DFT results

Formula & Symmetry & Case & Method & Remark & Result \\
\hline
bixbyite In₂O₃ & - & Fe_In center, charge +2, spin 3/2, on the In site with 6 O at a mean 2.18 Å, about S6 symmetry, nucleus: In with 6 O at 2.10 to 2.33 Å, 3.33 Å from the atom with the most spin, mean of 6 alike & PBEsol on HSE06 geometries & the sign means little, as η is near 1 & quadrupole coupling eQVzz/h of ¹¹⁵In 164 MHz \\
ZnGaInO₄ & P2/m & Pt_Ga center, Ga and Zn ordered in rows, charge 0, spin 1/2, about Cs symmetry, nucleus: In with 6 O at 2.14 to 2.23 Å, 3.64 Å from the atom with the most spin, mean of 2 alike & hybrid DFT (HSE06) & - & quadrupole coupling eQVzz/h of ¹¹⁵In 164 MHz; field-gradient asymmetry η 0.75; net spin on the atom (in its Voronoi cell) 0.000 electrons \\